Calculated properties

DFT-PBEsol run on gamma-MgH2 (Pbcn), started as Pca21 finished: formation energy = -0.21 eV per atom; vs measured: MgH2 (TiO2 type, P42/mnm): formation enthalpy -17.79 kcal/mol